[harmonic transition-state theory on r2SCAN+rVV10//rev-vdW-DF2] reaction (Cp)* → CHCHCHCHCH* on Si-terminated hexagonal MoSi2(10-11) (remark: the same calculation in rev-vdW-DF2 missed its lab check on barriers): log10 of the forward rate coefficient in s⁻¹ at 200 °C = 1.6, log10 of the forward rate coefficient in s⁻¹ at 300 °C = 3.3, log10 of the forward rate coefficient in s⁻¹ at 400 °C = 4.6, decadic logarithm of the backward rate coefficient in s⁻¹ at 300 °C = -1.7
[r2SCAN+rVV10] hydroxylated α-Al₂O₃(0001) (15.3 bridging OH/nm²), O atom (bonded to C and Ti; accepting 2 H bonds from O; one of 4 alike) of intact adsorbed Ti(OiPr)4, adsorption density 0.73 nm⁻²: O–C bond length = 1.43 Å, O–Ti bond length = 1.85 Å, shortest d(H···A) of the accepted O–H···A hydrogen bonds = 2.10 Å, height above the topmost non-hydrogen atom of the adsorbate-free surface = 2.4 Å
[harmonic transition-state theory on rev-vdW-DF2] HCO(a) → CO(a) + H(a) on the Al-terminated (110) face of Al₃Ti (remark: this method missed its lab check on barriers): log10 of the forward rate coefficient in s⁻¹ at 200 °C = 9.3, log10 of the forward rate coefficient in s⁻¹ at 300 °C = 10.1, log10 of the forward rate coefficient in s⁻¹ at 400 °C = 10.7, log10 k_b (s⁻¹ per site, unit coverages) at 300 °C = 8.3
[rev-vdW-DF2] hydroxylated m-HfO₂(1̄11) surface (OH coverage: 2.3 nm⁻² terminal, 2.3 nm⁻² bridging), band of the rock of CH3 bonded to Si (mixed with the antisymmetric Si-C stretch of CH3 bonded to Si; the 3rd highest in wavenumber of 3 such; 3 modes per cell) at the reacting site after the step O-H* + SiMe3Cl → O-SiMe3* + HCl, 1.3 nm² supercell (remark: not checked against measurements; the product may have lower forms): infrared intensity per cell for polarization perpendicular to the surface = 0.6 km/mol